Calculated properties

r2SCAN meta-GGA run on YSiBO5 [P31, #144] finished: net magnetic moment = 0.00 μB per atom
r2SCAN meta-GGA run on SrAu4Cd2 [I4/mmm, #139] finished: net magnetic moment = 0.00 μB per atom